HfZrNb14 (Cmmm) / r2SCAN / bare intraband plasma frequency ħω_p 6.30 eV / minimum unscreened plasma energy over polarizations 5.59 eV / lowest volume plasmon energy Ep 10.37 eV / plasmonic quality factor −ε1/ε2 at 633 nm 0.39 / percentage of solar radiation absorbed by an opaque slab 30 % / T_lum (film thickness 10 nm) 26 %
tetragonal AlNi5Sc2B2 (P4/mbm, tetragonal) / r2SCAN / bare intraband plasma frequency ħω_p 3.94 eV / minimum unscreened plasma energy over polarizations 3.25 eV / lowest volume plasmon energy Ep 14.27 eV / percentage of solar radiation absorbed by an opaque slab 45 % / T_lum (film thickness 10 nm) 38 % / hyperbolic window width 0.00 eV
SrMgAg (Pnma) / r2SCAN / bare intraband plasma frequency ħω_p 3.96 eV / minimum unscreened plasma energy over polarizations 3.38 eV / lowest volume plasmon energy Ep 8.88 eV / plasmonic quality factor −ε1/ε2 at 633 nm 1.3 / percentage of solar radiation absorbed by an opaque slab 26 % / T_lum (film thickness 10 nm) 39 %
orthorhombic Rh2SrGe (Cmcm, orthorhombic) / r2SCAN / bare intraband plasma frequency ħω_p 1.90 eV / minimum unscreened plasma energy over polarizations 1.50 eV / lowest volume plasmon energy Ep 12.40 eV / plasmonic quality factor −ε1/ε2 at 633 nm 0.03 / percentage of solar radiation absorbed by an opaque slab 46 % / T_lum (film thickness 10 nm) 33 %
rhombohedral Zn2Ni5Ce2 (R-3m, rhombohedral) / r2SCAN / bare intraband plasma frequency ħω_p 2.14 eV / minimum unscreened plasma energy over polarizations 1.97 eV / lowest volume plasmon energy Ep 13.40 eV / plasmonic quality factor −ε1/ε2 at 633 nm 0.26 / percentage of solar radiation absorbed by an opaque slab 36 % / T_lum (film thickness 10 nm) 19 %
orthorhombic In2Pt5Rh (Pbam, orthorhombic) / r2SCAN / bare intraband plasma frequency ħω_p 4.58 eV / minimum unscreened plasma energy over polarizations 4.52 eV / lowest volume plasmon energy Ep 22.62 eV / plasmonic quality factor −ε1/ε2 at 633 nm 0.01 / percentage of solar radiation absorbed by an opaque slab 37 % / T_lum (film thickness 10 nm) 14 %
monoclinic Ag5Cu2Ca4 (P2/m, monoclinic) / r2SCAN / bare intraband plasma frequency ħω_p 4.50 eV / minimum unscreened plasma energy over polarizations 4.15 eV / lowest volume plasmon energy Ep 9.62 eV / plasmonic quality factor −ε1/ε2 at 633 nm 1.1 / percentage of solar radiation absorbed by an opaque slab 30 % / T_lum (film thickness 10 nm) 41 %
tetragonal Sn2AgPdSr (I-4m2, tetragonal) / r2SCAN / bare intraband plasma frequency ħω_p 5.41 eV / minimum unscreened plasma energy over polarizations 5.01 eV / lowest volume plasmon energy Ep 11.96 eV / plasmonic quality factor −ε1/ε2 at 633 nm 0.46 / percentage of solar radiation absorbed by an opaque slab 42 % / T_lum (film thickness 10 nm) 48 %
tetragonal Bi2Sn2InPt7 (I4/mmm, tetragonal) / r2SCAN / bare intraband plasma frequency ħω_p 4.95 eV / minimum unscreened plasma energy over polarizations 3.31 eV / plasmonic quality factor −ε1/ε2 at 633 nm 0.22 / percentage of solar radiation absorbed by an opaque slab 34 % / T_lum (film thickness 10 nm) 19 % / hyperbolic window width 0.00 eV
rhombohedral ZnY8Se4S3 (R-3m, rhombohedral) / r2SCAN / bare intraband plasma frequency ħω_p 3.39 eV / minimum unscreened plasma energy over polarizations 2.86 eV / lowest volume plasmon energy Ep 16.92 eV / plasmonic quality factor −ε1/ε2 at 633 nm 0.50 / percentage of solar radiation absorbed by an opaque slab 47 % / T_lum (film thickness 10 nm) 58 %
Nb3Al2N (P4132) / r2SCAN / bare intraband plasma frequency ħω_p 1.87 eV / lowest volume plasmon energy Ep 19.59 eV / percentage of solar radiation absorbed by an opaque slab 43 % / T_lum (film thickness 10 nm) 23 % / mean interband ε″ (800–2500 nm) 44
rhombohedral Ir2RhY4 (R-3m, rhombohedral) / r2SCAN / bare intraband plasma frequency ħω_p 3.74 eV / minimum unscreened plasma energy over polarizations 3.66 eV / lowest volume plasmon energy Ep 11.34 eV / plasmonic quality factor −ε1/ε2 at 633 nm 0.20 / percentage of solar radiation absorbed by an opaque slab 45 % / T_lum (film thickness 10 nm) 32 %
Sr2NiSn2 (C2/m) / r2SCAN / bare intraband plasma frequency ħω_p 2.97 eV / minimum unscreened plasma energy over polarizations 1.99 eV / lowest volume plasmon energy Ep 11.60 eV / percentage of solar radiation absorbed by an opaque slab 52 % / T_lum (film thickness 10 nm) 36 % / hyperbolic window width 0.00 eV
Y3MgAl8 (P3m1) / r2SCAN / bare intraband plasma frequency ħω_p 3.55 eV / minimum unscreened plasma energy over polarizations 3.26 eV / lowest volume plasmon energy Ep 14.43 eV / plasmonic quality factor −ε1/ε2 at 633 nm 0.02 / percentage of solar radiation absorbed by an opaque slab 36 % / T_lum (film thickness 10 nm) 14 %
cubic Pd3Ge (Pm-3m, cubic) / r2SCAN / bare intraband plasma frequency ħω_p 1.68 eV / lowest volume plasmon energy Ep 14.86 eV / plasmonic quality factor −ε1/ε2 at 633 nm 0.06 / percentage of solar radiation absorbed by an opaque slab 36 % / T_lum (film thickness 10 nm) 10 % / mean interband ε″ (800–2500 nm) 39
tetragonal AlRh3Ca2Si4 (P-4m2, tetragonal) / r2SCAN / bare intraband plasma frequency ħω_p 4.64 eV / minimum unscreened plasma energy over polarizations 2.68 eV / lowest volume plasmon energy Ep 17.12 eV / plasmonic quality factor −ε1/ε2 at 633 nm 0.95 / percentage of solar radiation absorbed by an opaque slab 35 % / T_lum (film thickness 10 nm) 43 %